Calculated properties

Within PBE, orthorhombic HgAu2Rb2 [Ibam] is found to have a net magnetization of 0.00 Bohr magnetons per atom. Within r²SCAN, CuPt-ordered In2SbAs is found to have a formation energy of -0.29 eV atom⁻¹. BaAgH3 [Pm-3m] was studied in HSE06, where its volume per atom equals 14.0 Å3/atom. monoclinic UCa5C4 [C2] was studied in PBE, where its density equals 3.81 g/cc, its energy relative to competing phases equals 256 meV per atom, its cohesive energy per atom equals 4.51 eV atom⁻¹ and its D(EF) equals 0.38 per eV per atom. monoclinic VCrF5 [C2/c] was studied in PBE, where its maximum magnetic moment on an individual atom equals 2.92 μB, its Js equals 0.70 T, its unsigned degree of spin polarisation at EF equals 100 % and its E(lowest non-FM order) − E(FM) equals 9 meV per magnetic atom. Experimentally, it has a saturation moment per atom of 0.123 μB. Within r²SCAN, monoclinic MgBeS2O8 [C2] is found to have a density of 2.30 g/cc, an energy relative to competing phases of 41 meV per atom and a cohesive energy per atom of 4.86 eV atom⁻¹. BaAg(CN)3 [P21/m] was studied in r²SCAN, where its formation energy equals -0.17 eV atom⁻¹. Ra2PdTeO6 [Fm-3m] was studied in HSE06, where its volume per atom equals 14.7 Å3/atom.